Crystal & Case & Functional & Remark & Result \\
\hline
gallium zinc oxide (amorphous, 1 Ga per 1 Zn) & Zn atom (bonded to 4 O; 3.82 Å from the defect) at an O vacancy holding one H (charge -1; as H on metal; the missing O was bonded to 2 Ga and 1 Zn; nearest metals Zn at 1.7 Å, Ga at 1.7 Å, Ga at 2.1 Å, Zn at 3.4 Å and Ga at 3.5 Å) & HSE06 on r2SCAN geometries & such values missed their lab check; a learned potential made the glass; metals trap two of the electrons & zinc-67 quadrupolar coupling C_Q 27.3 MHz \\
amorphous In-Ga-Zn oxide (In:Ga:Zn = 3:1:1) & Zn atom (bonded to 4 O; 2.86 Å from the defect) at interstitial H (charge -1; as H on metal; nearest metals In at 1.9 Å, In at 2.2 Å, Ga at 2.8 Å, Zn at 2.9 Å and In at 2.9 Å) & r2SCAN meta-GGA & such values missed their lab check; a learned potential made the glass; usually not the lowest form at this charge & zinc-67 quadrupolar coupling C_Q -16.1 MHz; EFG asymmetry parameter η 0.83 \\
amorphous indium gallium zinc oxide with an atomic ratio of In:Ga:Zn = 5:1:6 & Zn atom (bonded to 4 O; 2.45 Å from the defect) at interstitial H (charge -1; as a hydroxyl; nearest metals Zn at 2.4 Å, In at 2.4 Å, Zn at 2.4 Å, In at 2.5 Å and Zn at 2.9 Å) & LAK on r2SCAN geometries & such values missed their lab check; a learned potential made the glass; the structure isn't a minimum in HSE06; it may ionize in a larger cell; metals trap two of the electrons, and in HSE06 such forms are almost never as stable as charge +1 & zinc-67 quadrupolar coupling C_Q 27.8 MHz \\
amorphous Ga-Zn oxide (Ga:Zn = 1:5) & Zn atom (bonded to 3 O; 2.81 Å from the defect) at an O vacancy holding two H (charge 0; as two H on metals; the missing O was bonded to 1 Ga and 3 Zn; nearest metals Zn at 1.6 Å, Ga at 2.0 Å, Zn at 2.2 Å, Zn at 2.3 Å and Ga at 3.3 Å) & r2SCAN meta-GGA & such values missed their lab check; a learned potential made the glass & zinc-67 quadrupolar coupling C_Q 58.7 MHz; EFG asymmetry parameter η 0.11 \\
indium zinc oxide (amorphous, 1 In per 2 Zn) & Zn atom (bonded to 4 O at 1.97 to 2.07 Å), quenched, defect-free, sample ID 3 & r2SCAN with semicore states & such values missed their lab check; a learned potential made the glass & zinc-67 quadrupolar coupling C_Q 20.5 MHz \\
amorphous indium gallium zinc oxide with an atomic ratio of In:Ga:Zn = 1:1:2 & Zn atom (bonded to 4 O; 3.90 Å from the defect) at an O vacancy with one H 3.1 Å away (charge -1; as H on metal; the missing O was bonded to 1 In, 1 Ga and 2 Zn; the metals nearest to the vacant site are In at 1.7 Å, In at 2.1 Å, Zn at 2.2 Å, Ga at 2.7 Å and Zn at 3.2 Å) & HSE06 on r2SCAN geometries & such values missed their lab check; a learned potential made the glass; metals trap two of the electrons, and in HSE06 such forms are almost never as stable as charge +1; includes a lasting rearrangement of the glass & zinc-67 quadrupolar coupling C_Q 15.1 MHz \\
indium zinc oxide (amorphous, 1 In per 5 Zn) & Zn atom (bonded to 4 O; 3.95 Å from the defect) at an O vacancy (charge 0; the missing O was bonded to 1 In and 3 Zn; nearest metals Zn at 1.3 Å, Zn at 1.5 Å, Zn at 2.1 Å, In at 2.6 Å and In at 3.4 Å) & r2SCAN meta-GGA & such values missed their lab check; a learned potential made the glass; includes a lasting rearrangement of the glass & zinc-67 quadrupolar coupling C_Q 24.1 MHz; EFG asymmetry parameter η 0.44 \\
amorphous In-Ga-Zn oxide (In:Ga:Zn = 1:3:6) & Zn atom (bonded to 4 O at 1.89 to 2.01 Å), defect-free, quenched sample 7 & r2SCAN with semicore states & such values missed their lab check; a learned potential made the glass & zinc-67 quadrupolar coupling C_Q 18.7 MHz \\
amorphous Ga-Zn oxide (Ga:Zn = 1:2) & Zn atom (bonded to 4 O; 3.63 Å from the defect) at an O vacancy holding two H (charge +2; as one H on metal and a hydroxyl; the missing O was bonded to 2 Ga and 1 Zn; nearest metals Ga at 1.9 Å, Ga at 1.9 Å, Ga at 2.9 Å, Zn at 3.0 Å and Zn at 3.3 Å) & HSE06 on r2SCAN geometries & such values missed their lab check; a learned potential made the glass & zinc-67 quadrupolar coupling C_Q 32.0 MHz \\
amorphous indium gallium zinc oxide with an atomic ratio of In:Ga:Zn = 1:4:1 & Zn atom (bonded to 4 O; 3.39 Å from the defect) at interstitial H (charge -1; as H on metal; nearest metals In at 1.8 Å, Ga at 2.2 Å, Ga at 2.5 Å, Ga at 2.7 Å and In at 2.8 Å) & r2SCAN meta-GGA & such values missed their lab check; a learned potential made the glass; usually not the lowest form at this charge; includes a lasting rearrangement of the glass & zinc-67 quadrupolar coupling C_Q 34.6 MHz; EFG asymmetry parameter η 0.40 \\
amorphous indium gallium zinc oxide with an atomic ratio of In:Ga:Zn = 1:1:4 & Zn atom (bonded to 4 O; 2.48 Å from the defect) at interstitial H (charge -1; as a hydroxyl; nearest metals Zn at 2.5 Å, In at 2.6 Å, Zn at 2.9 Å, In at 2.9 Å and Zn at 3.4 Å) & r2SCAN meta-GGA & such values missed their lab check; a learned potential made the glass; metals trap two of the electrons, and in HSE06 such forms are almost never as stable as charge +1; includes a lasting rearrangement of the glass & zinc-67 quadrupolar coupling C_Q 28.7 MHz; EFG asymmetry parameter η 0.26 \\
indium zinc oxide (amorphous, 2 In per 1 Zn) & Zn atom (bonded to 4 O at 1.95 to 2.16 Å), quenched, defect-free, sample ID 8 & LAK on r2SCAN geometries & such values missed their lab check; a learned potential made the glass & zinc-67 quadrupolar coupling C_Q -23.5 MHz \\